Computed values

crystal & space group & system & functional & remark & result \\
\hline
Hf2TiS6 & C2/m & neutral Hf vacancy, 27-atom cell & DFT (PBEsol) & doubtful: the moment doesn't fit the electron count, so bands are partly filled on this k-mesh & total spin magnetic moment of the cell 0.683 μ_B; maximum local spin moment 0.280 μ_B \\
TiFeO3 & R3c & Ge substituting for Fe, 1 in 8 & LAK & - & total spin magnetic moment of the cell 4 μ_B; maximum local spin moment 3.719 μ_B \\
O8Si3Ti & Immm & phosphorus at the oxygen position (P_{O}) (site 2 of 3), 1 out of 24 & r²SCAN+rVV10 & - & total spin magnetic moment of the cell 1 μ_B; maximum local spin moment 0.409 μ_B \\
WMoSe4 & P-6m2 & neutral Se-on-W antisite, 24-atom cell & PBE+rVV10L & - & total spin magnetic moment of the cell 0.000 μ_B; maximum local spin moment 0.001 μ_B \\
GeN8Si5 & I-4 & aluminum at the silicon position (Al_{Si}) (site 2 of 2), x_Al = 10% & r2SCAN meta-GGA & - & total spin magnetic moment of the cell 1 μ_B; maximum local spin moment 0.066 μ_B \\
Sn2GeSi3N8 & Pm & neutral Si vacancy (site 2 of 3), 28-atom cell & r2SCAN meta-GGA & doubtful & total spin magnetic moment of the cell 2.001 μ_B; maximum local spin moment 0.594 μ_B \\
Al3GaO6 & R3 & lead at the gallium position (Pb_{Ga}), 1 out of 4 & r2SCAN meta-GGA & - & total spin magnetic moment of the cell 1 μ_B; maximum local spin moment 0.276 μ_B \\
AlGaN3Sc & P3m1 & neutral nitrogen interstitial (N_{i}), 36-atom host supercell & DFT (PBE) & - & total spin magnetic moment of the cell 1 μ_B; maximum local spin moment 0.388 μ_B \\
sinoite (disilicon dinitride oxide) & - & chlorine at the oxygen position (Cl_{O}), 1 out of 6 & PBE+D3(BJ) & - & total spin magnetic moment of the cell 1 μ_B; maximum local spin moment 0.168 μ_B \\
Mg2O3Zn & P-3m1 & neutral magnesium vacancy defect (v_{Mg}) (site 1 of 3), 48-atom host supercell & r2SCAN meta-GGA & doubtful: the moment doesn't fit the electron count, so bands are partly filled on this k-mesh & total spin magnetic moment of the cell 1.856 μ_B; maximum local spin moment 0.229 μ_B \\
Hf2S10Zr3 & - & phosphorus at the sulfur position (P_{S}) (site 2 of 5) in a sheet, 1 out of 20 & r²SCAN+D3(BJ)-ATM & doubtful & total spin magnetic moment of the cell 0.333 μ_B; maximum local spin moment 0.069 μ_B \\
calcium chloride (CaCl2) & Fm-3m & neutral calcium vacancy defect (v_{Ca}), 24-atom host supercell & PBE+D3(BJ) & doubtful: the moment doesn't fit the electron count, so bands are partly filled on this k-mesh & total spin magnetic moment of the cell 1.183 μ_B; maximum local spin moment 0.106 μ_B \\
HfO6SnSr2 & C2/m & fluorine at the oxygen position (F_{O}) (3-fold site), x_F = 4.17% & DFT-LDA & doubtful & total spin magnetic moment of the cell 0.107 μ_B; maximum local spin moment 0.014 μ_B \\
Ge3N8Si3 & Pm & neutral nitrogen vacancy defect (v_{N}) (site 7 of 8), 28-atom host supercell & DFT (PBEsol) & doubtful & total spin magnetic moment of the cell 0.333 μ_B; maximum local spin moment 0.129 μ_B \\
Al3As5In3Sb & Cm & neutral arsenic vacancy defect (v_{As}) (next to 2 Al and 2 In), 36-atom host supercell & DFT (PBE) & doubtful & total spin magnetic moment of the cell 0.169 μ_B; maximum local spin moment 0.017 μ_B \\
RbBe2BO3F2 & R32 & neutral B vacancy, 36-atom cell & PBE+D3(BJ) & - & total spin magnetic moment of the cell 3 μ_B; maximum local spin moment 0.514 μ_B \\
Cd2MgO4Zn & P3m1 & lithium at the cadmium position (Li_{Cd}) (site 1 of 2), 1 out of 8 & DFT (PBE) & doubtful: the moment doesn't fit the electron count, so bands are partly filled on this k-mesh & total spin magnetic moment of the cell 0.556 μ_B; maximum local spin moment 0.092 μ_B \\
cubic K3Sb & Fm-3m & neutral Sb vacancy, 32-atom cell & DFT (PBE) & - & total spin magnetic moment of the cell 0.979 μ_B; maximum local spin moment 0.075 μ_B \\
rock-salt lead selenide & Fm-3m & gallium at the lead position (Ga_{Pb}), 1 out of 16 & r2SCAN meta-GGA & doubtful & total spin magnetic moment of the cell 0.406 μ_B; maximum local spin moment 0.099 μ_B \\
Cs2Mg2Br3I3 & P-6m2 & neutral Cs vacancy (site 2 of 2), 30-atom cell & LAK & doubtful: the moment doesn't fit the electron count, so bands are partly filled on this k-mesh & total spin magnetic moment of the cell 0.750 μ_B; maximum local spin moment 0.067 μ_B \\
SSe3Sn2 & - & aluminum at the tin position (Al_{Sn}) (next to 6 Se) in a sheet, 1 out of 12 & DFT (PBEsol) & doubtful & total spin magnetic moment of the cell 0.965 μ_B \\
BC7Cs & Amm2 & neutral boron vacancy defect (v_{B}), 36-atom host supercell & WC & - & total spin magnetic moment of the cell 1 μ_B; maximum local spin moment 0.437 μ_B \\
AlAs2Ga & P3m1 & neutral aluminum vacancy defect (v_{Al}) (site 2 of 3), 48-atom host supercell & AM05 & doubtful: the moment doesn't fit the electron count, so bands are partly filled on this k-mesh & total spin magnetic moment of the cell 0.662 μ_B; maximum local spin moment 0.122 μ_B \\
manganese sulfide (MnS) & R-3m & neutral manganese vacancy defect (v_{Mn}), 28-atom host supercell & PBE+U & doubtful: the moment doesn't fit the electron count, so bands are partly filled on this k-mesh & total spin magnetic moment of the cell 3.325 μ_B; maximum local spin moment 4.398 μ_B \\